First-principles data

[HSE06+rVV10 on r2SCAN+rVV10 geometries] free-standing monolayer 1H-MoS2 at 6% biaxial tension with two S vacancies, one in each face and as close as possible, plus one adsorbed Ta atom, adsorption geometry, 79-atom sheet under periodic boundary conditions: E_HOMO − E_vac (atom side) = -5.92 eV, E_LUMO − E_vac (atom side) = -5.04 eV
[r2SCAN+rVV10] lone gallium adatom on suspended monolayer 1H-MoTe2 with one oxygen dopant replacing an Te atom of the upper face, at the site where it settles coming from above, 63 atoms per repeat unit of the sheet: E_HOMO − E_vac (atom side) = -4.28 eV, E_LUMO − E_vac (atom side) = -3.91 eV
[HSE06+rVV10 on r2SCAN+rVV10 geometries] single Zr atom on suspended 1H-MoS2 monolayer with a 21.8° 5-7 tilt grain boundary having Mo-Mo bonds, adsorption geometry, 120-atom sheet under periodic boundary conditions (remark: the cell has a second, opposite boundary): E_HOMO − E_vac (atom side) = -5.58 eV, E_LUMO − E_vac (atom side) = -4.84 eV
[HSE06+rVV10 on r2SCAN+rVV10 geometries] lone zirconium atom on a free-standing one-layer 1T-HfS2 membrane with one missing S atom in the top face, at the site where it settles coming from above, 47 atoms per repeat unit of the sheet: E_HOMO − E_vac (atom side) = -5.02 eV, E_LUMO − E_vac (atom side) = -4.35 eV
[HSE06+rVV10 on r2SCAN+rVV10 geometries] one In atom on free-standing monolayer 1H-MoS2 with two S vacancies, one in each face and as close as they can be, at 6% biaxial tension, where it lands, in a periodic sheet of 79 atoms: E_HOMO − E_vac (atom side) = -5.99 eV, E_LUMO − E_vac (atom side) = -5.49 eV
[HSE06+rVV10 on r2SCAN+rVV10 geometries] single Cs atom on unsupported 1H-phase WSe2 monolayer with a W vacancy and three of the Se atoms bonded to it also missing, cut from the upper face, at the site where it settles coming from above, 77 atoms per repeat unit of the sheet: E_HOMO − E_vac (atom side) = -4.39 eV, E_LUMO − E_vac (atom side) = -3.62 eV
[HSE06+rVV10 on r2SCAN+rVV10 geometries] one Ga atom on a free-standing octahedral (1T) ZrS2 monolayer missing one S atom from the upper face and a nearest S atom from the lower face, adsorption geometry, 46-atom sheet under periodic boundary conditions (remark: the spin state depends on the k-mesh): E_HOMO − E_vac (atom side) = -5.16 eV, E_LUMO − E_vac (atom side) = -4.85 eV
[r2SCAN+rVV10] one Cs atom on a free-standing octahedral (1T) ZrS2 monolayer missing one S atom from the upper face and a nearest S atom from the lower face, adsorption geometry, 46-atom sheet under periodic boundary conditions: E_HOMO − E_vac (atom side) = -4.11 eV, E_LUMO − E_vac (atom side) = -3.97 eV